[vdW-DF-C09] orthorhombic ZrTaSi2Te2 (space group Imma): electronic DOS in a window of about ±0.4 eV centered on the Fermi energy = 0.333 states/eV per atom
[r2SCAN] tetragonal TaWO4 (space group P-42_1m): electronic DOS in a window of about ±0.4 eV centered on the Fermi energy = 0.339 states/eV per atom